{"compound": "monoclinic zirconium oxide", "system": "titanium–fluorine defect pair (Ti_Zr–Fᵢ), charge -2, spin 1/2, about C1 symmetry, nucleus: Zr with 7 O at 2.08 to 2.25 Å, 3.39 Å from the atom with the most spin", "method": "r2SCAN on HSE06 geometries", "remark": "not checked against measurements", "⁹¹Zr quadrupole coupling constant C_Q [MHz]": -23.7}
{"compound": "ordered Hf₀.₅Zr₀.₅O₂", "space_group": "Pc", "system": "scandium–titanium defect pair (Sc_Hf–Ti_Hf), polar orthorhombic phase, Hf and Zr in alternate (001) planes, charge 0, spin 1/2, about C1 symmetry, nucleus: Zr with 7 O at 2.03 to 2.26 Å, 3.16 Å from the atom with the most spin", "method": "PBEsol on HSE06 geometries", "remark": "not checked against measurements; a lower, rearranged state exists", "⁹¹Zr quadrupole coupling constant C_Q [MHz]": -36.0}